Crystal	Symmetry	System	Theory	Remark	ΔE_sub [eV]
In5GaP5As	Cm	Te substituting for P (site 5 of 5), 1 in 15	r²SCAN+D3(BJ)-ATM	doubtful	0.77
tetragonal BaSrAg₂Te₂F₂	P4mm	Cl substitutional on F, substituted fraction x = 1/8	r²SCAN+D4+SOC	-	2.63
orthorhombic Pd₃B	Pnma	Cu substitutional on Pd (13-fold site), substituted fraction x = 1/24	vdW-DF2	doubtful: it includes the strain energy of another functional's geometry	0.36
tetragonal Mg₂AgGaTe₄	I-42m	Sn substitutional on Ga, substituted fraction x = 1/4	DFT-r2SCAN	-	1.20
In5GaP4Sb2	Cm	Al substituting for In (site 2 of 5), 1 in 15	DFT (LDA)	doubtful: it includes the strain energy of another functional's geometry	-0.60
rhombohedral KRhTe₂	R3m	Pt substitutional on Rh, substituted fraction x = 1/7	PET-OMat-S (machine-learned potential)	-	0.14
D019 WIr₃	-	Co substitutional on Ir, substituted fraction x = 1/18	DFT-r2SCAN	-	0.69
monoclinic LuMn₄Al₈	C2/m	Pb substitutional on Al (14-fold site), substituted fraction x = 1/16	DFT-HSE06	-	1.68